Calculated properties

LDA predicts that TaNbCN (P-6m2) ((2,2) superlattice) has an electronic DOS in a window of about ±0.4 eV centered on the Fermi energy of 0.476 states/eV per atom.
r2SCAN predicts that Cu₃Te₂ (P4mm) has an electronic DOS in a window of about ±0.4 eV centered on the Fermi energy of 0.380 states/eV per atom.